Computed values

When CaAg₂TiF₈ [P2/m, #10] is calculated with DFT-r2SCAN, the formation enthalpy is -2.9 eV/atom.